| Formula | Symmetry | Case | Functional | Remark | Result |
|---|---|---|---|---|---|
| α-quartz germania | No. 152 | (Si(Ge)–Hf(Ge)) defect complex | HSE06 hybrid DFT | shallow levels aren't counted | highest stable charge state q_max 1 e; lowest stable net charge 0 e |
| γ-BiBO | - | point defect N(O), site multiplicity 4, Wyckoff letter e, coordinates 0.15 0.63 0.62 | r2SCAN with HSE06 band edges | - | number of singly occupied orbitals in the +2 charge state 1; number of singly occupied orbitals in the +1 charge state 0.00; number of singly occupied orbitals in the 0 charge state 1; number of singly occupied orbitals in the -1 charge state 0.00 |
| (101̄1) Al₃CuY₈ surface | No. 186 | outermost layer Y, subsurface 2 Al and, on the other side, outermost layer Cu, subsurface Y₃Al | r2SCAN meta-GGA | - | average surface energy of the two slab faces 1.21 J m-2; isotropic part of the mean tensile surface stress 0.9 N/m |
| monoclinic ZrO2 | P21/c | Ge on Zr's site next to La on Zr's site | HSE06 hybrid DFT | the host may rearrange around La_Zr(+1) | E_b (Ge(Zr)⁺ + La(Zr)⁺ -> (Ge(Zr)–La(Zr))²⁺, positive means attraction) 0.61 eV |